DFT results

[PBE] CaLa3 intermetallic in Pm-3m, no. 221: volume = 37.9 Å³ per atom
[r²SCAN] Zn2GeS4 in I-42m, no. 121: volume = 21.2 Å³ per atom
[vdW-DF3-opt2] BaGeO3 in R-3, no. 148: volume = 14.2 Å³ per atom
[r²SCAN] holmium nickel telluride (Ho2NiTe2) in P-4m2, no. 115: volume = 23.6 Å³ per atom